First-principles data

[RPBE + defect scattering theory] TiAl₂ (space group Cmmm, orthorhombic), with the a axis shorter than b (remark: not checked against measurements; it's magnetic in only some functionals): residual resistivity per at.% excess Ti in the dilute limit, with Ti_Al antisites at the 2b Al site = 32.1 μΩ-cm